Computed values

Crystal  Symmetry  Case  Theory  Remark  Computed band-gap energy [eV]  experimental value
PF3  P6_3  at 1 GPa  DD-r²SCANH  -  10.5  -
Sr3As2O8  R-3m  -  HSE06@PBE  -  6.1  -
Zr2CrAu  P4/mmm  -  HSE  -  0.0  -
Mn4P3  C2/m  at 12 GPa  HSE  -  0.0  -
ZrNb2C2  Immm  -  HSE  -  0.0  -
Hg2Zn5S7  I-4m2  -  HSE  -  1.7  -
RbAu2PSe4  I222  +2.25% biaxial strain in the (001) plane, other dimensions held  HSE  -  2.2  -
AgAu3Hg4S4  P-1  +1.5% biaxial strain in the (100) plane  GGA-PBEsol  -  0.3  -
RhSn2  Cmce  +2% biaxial strain in the (010) plane, other dimensions held  HSE12  -  0.0  unstrained RhSn2 (C16, I4/mcm): band gap 0 eV (a metal, no gap)
WAl5  R32  -2% biaxial strain in the (10-10) plane  OFR2  -  0.0  -
CoPtNi  P3m1  +3% biaxial strain in the (11-20) plane  LDA  -  0.0  -
Ti6Nb3FeRu2  Cmmm  -4.5% uniaxial strain along [100]  HSE  -  0.0  -
Pd2Pb  P6_3/mmc  -  HSEsol  -  0.0  -
Pb2Zn2SeTe3  P-4m2  on the lattice of Cd2Zn2SeTe3  PBEsol+D3(BJ)  -  0.0  -
Rb4TaNb3N8  P-4  on the lattice of K4TaNb3N8  HSE  -  3.1  -
Mo2VTe6  C2/m  -  HSE  -  0.0  -
Pt6Se  R-3m  -  r²SCAN  -  0.0  -
C8H9ClN2O3  P-1  -  HSE06+D3  -  4.3  -
MgInN  P4/nmm  -  rev-vdW-DF2  -  0.0  -
C6H4BCl3N2Te  C2/m  -  r²SCAN+D3(BJ)  -  1.3  -
C6H6O4  P21  -  rVV10  -  3.3  -
Ca2PbCl6  P-31m  -  SOGGA11-X  -  6.7  -
Ti3NbC2N2  R-3m  at 12 GPa  GGA-PBEsol  -  0.0  -
HfFeBC  P4/nmm  +3% biaxial strain in the (001) plane  r²SCAN  not the ground state  0.0  -
VRuPdSi3  Pmm2  on the lattice of VRuCoSi3  HSE  -  0.0  -
Zn2CdHgSe4  I-42m  -  HSE  -  1.3  -
Ga4NP2Sb  P3m1  -  HSE  -  0.0  -
LiZrIrSn  P-43m  -  LDA  -  0.0  -
C2H6Zn  P2_1/c  at 1 GPa  B3LYP  -  5.9  -
Zr2IrNi  Amm2  on the lattice of Zr2CoNi  GAM  -  0.0  -
Pd2Cd  P63/mmc  -  HSE  -  0.0  -
BaPbMo2O8  I-4  -  revTPSS  -  3.5  -